bare m-HfO2(001) in a rearranged geometry after 1:2 exchange of oxygen for chlorine at 0.9 O sites/nm², 1.05 nm² surface cell
functional: r2SCAN+rVV10
remark: from a provisional projection
back-bond strength as mean ICOHP before modification, Hf–O bonds that stay intact at surface Hf bonding to 1 added Cl: -5.12 eV
mean ICOHP per intact Hf–O back bond in the modified surface, surface Hf carrying 1 added Cl: -5.28 eV

a-HfO2 on a-InGa3Zn2O8, In atom (bonded to 3 O at 2.04 to 2.13 Å and 1 N at 2.31 Å; bonded to the added N; 5.9 Å into the amorphous InGa3Zn2O8 from the interface) at an O vacancy with added N (charge +1; 6.7 Å into the amorphous InGa3Zn2O8 from the interface) in a stack
functional: r2SCAN ΔSCF on HSE06 geometries
remark: atoms' shifts narrowly missed their lab check; one small model of the interface; includes a wider rearrangement of the stack
EB(In 3d, with defect) − EB(In 3d, same atom without defect): 0.07 eV

Si(001)-2x1:Cl, reaction PH3(g) + Cl* → PH2* + HCl(g) (exchange with a surface group; the two bonds swap partners) at a surface Ge atom next to Si, 2.36 nm² surface cell
functional: ωB97M-V//r2SCAN+rVV10
remark: not checked against measurements
adsorption energy before reaction (negative if bound): -0.15 eV
reaction energy after desorption of the gaseous product, relative to the separated reactants: 0.16 eV
ΔE_rxn from the separated reactants to the adsorbed products, prior to desorption: 0.40 eV

Cu (space group Fm-3m), solute Ru on the (111) surface, unreconstructed, with the A step (close-packed, with a square microfacet), on the vicinal (557) surface with terraces 12.4 Å wide, one Ru per 7.6 Å of step, with Ru in place of a top-layer Cu atom at the step's foot
functional: DFT-PBEsol
remark: converged only to about 0.04 eV
change in work function (Φ − Φ_clean): 0.12 eV

amorphous SiO2 film surface with an areal OH density of 4.1/nm², reaction [CO2]H* + RuO4 → [CO2]ORuO2(OH)* at a full inhibitor layer of HCOOH (bound by HCOOH + OH* → CHO2* + H2O; 4.1 per nm²), 1.45 nm² supercell
functional: ωB97M-V//r2SCAN+rVV10
remark: not checked against measurements; an unconfirmed saddle; one patch of a glass that a learned potential made; the slab has a lower form
energy of the transition state with respect to the separated reactants: 0.48 eV
Ea from the adsorbed state: 1.16 eV

gaseous Ni(cyclo[C(CH2CH2)CHCHCHCH])(EtCp)
functional: ωB97M-V//ωB97X-D3(BJ)
ground-state spin degeneracy 2S+1: 2

SiC (space group P63mc), Zr on Si's site at the quadruple Shockley stacking fault (4,4) on (0001), 4H polytype, Zhdanov numbers counted towards the Si face, charge 0
functional: r2SCAN (VASP)
remark: not checked against measurements
segregation energy E_seg from a cubic site in the bulk to the site nearest the stacking-fault plane (negative values indicate attraction): 0.246 eV
minimum segregation energy over sites near the fault (with respect to the cubic site in the bulk, negative for attraction): 0.011 eV

amorphous InGaZnO4 (cooled at 3 K/ps), Ga atom (bonded to 4 O; 3.33 Å from the defect) at an O vacancy (charge 0; the missing O was bonded to 3 In and 1 Zn; nearest metals Zn at 1.7 Å, In at 1.8 Å, In at 2.6 Å, In at 3.1 Å and In at 3.3 Å)
functional: HSE06 on r2SCAN geometries
remark: such values missed their lab check; a learned potential made the glass
⁷¹Ga C_Q: 9.0 MHz

reaction Ru(C6H6)* → Ru(cyclo[CCHCHCHCHCH])* + H* on Ru(10-15)
functional: RPBE//rev-vdW-DF2
remark: the barrier may be too low, as DFT didn't follow the whole path
activation barrier relative to the adsorbed reactant: 1.18 eV

(001)-oriented polar orthorhombic Hf0.5Zr0.5O2 (space group Pca2_1) between short-circuited (110)-oriented tungsten electrodes, 8 cation planes thick, ordered alloy, bcc W strained to fit the film, abrupt single-domain model, polarization counted from cubic fluorite, with 1 O removed for each outermost cation at its top interface
functional: LDA on r2SCAN+rVV10 geometries
remark: not checked against measurements
ΦBn(P↑) − ΦBn(P↓), averaged over both interfaces: -0.67 eV
excess energy of the P↑ state over the P↓ state: 0.41 J m-2

monoclinic HZO (space group Pc), Cu_Hf, polar orthorhombic phase, Hf and Zr in alternate (001) planes, charge +2, spin 3/2, about C1 symmetry, nucleus: Hf with 7 O at 2.04 to 2.21 Å, 3.64 Å from the atom with the most spin
functional: r2SCAN on HSE06 geometries
remark: a lower, rearranged state exists
atomic spin population (Voronoi partitioning): -0.018 electrons

transition state of the gas-phase reaction Al(CH3CH(CH3)O)(CH3)2 + Si(OCH3)(OSiH3)3 → Al(CH3CH(CH3)O)(CH3O)(CH3) + Si(CH3)(OSiH3)3, singlet path; second reactant: a molecular model of a methoxy group; surface modeled: silica
functional: ωB97X-D3(BJ)
r(Al–C) for the bond being broken: 2.17 Å
Mayer bond order (MBO) of the Al–C bond being broken: 0.45
r(Si–O) for the bond being broken: 1.82 Å
Mayer bond order (MBO) of the Si–O bond being broken: 0.67
forming Al–O bond length: 1.80 Å
Mayer bond order (MBO) of the Al–O bond being formed: 0.70

Si(100)-(2×1), with one H on each dimer atom, after adsorbing 0.8 HCl per nm², removal of one surface atom as SiH2(g), 1.18 nm² cell
functional: HSE06//r2SCAN+rVV10
remark: not checked against measurements; a rebuilt layer, which a real surface needn't reach; an upper bound
energy required for removal at the least strongly held site found, any ligands being taken from the surface: 4.62 eV

I-loss channel forming ZrCl⁻ in DEA to gaseous ZrClI
functional: ωB97M-V//ωB97X-D3(BJ)
remark: not checked against measurements
0 K thermochemical limit for the reaction: 2.68 eV

AlSb (space group F-43m), slip by 1/6[11-2] on (111), in the glide set
functional: DFT (r2SCAN)
remark: not checked against measurements
unstable stacking-fault energy, relaxed only along the normal: 1130 mJ/m²
fraction of the full slip at which the generalized stacking fault energy peaks, relaxed only along the normal: 0.5
maximum restoring stress, relaxation along the plane normal only: 14.79 GPa
GSFE at full slip (normal relaxation only): 31.0 mJ/m²

amorphous In-Ga-Zn oxide (In:Ga:Zn = 4:2:3), O atom (bonded to 2 In and 1 Ga at 1.86 to 2.19 Å), defect-free, quenched sample 6
functional: DFT (r2SCAN)
remark: such values missed their lab check; a learned potential made the glass
NQCC C_Q for ¹⁷O: 4.15 MHz
quadrupolar asymmetry parameter ηQ: 0.34